Simulation summary

According to r²SCAN+rVV10, the reaction B-O-H* + TiCl4 → B-O-TiCl3* + HCl (next cycle's ligand exchange; following O-H* + BCl3 → O-BCl2* + HCl and then O-BCl2* + H2O → O-BCl(OH)* + HCl and then O-BCl(OH)* + H2O → O-B(OH)2* + HCl; the grafted B is bonded to one O of the surface) on (101)-oriented alpha-cristobalite SiO2 with a silanol number of 4.9 OH/nm2 (all single silanols) (1.63 nm² supercell) has a d(Ti–O) of the new bond in the product of 1.80 Å.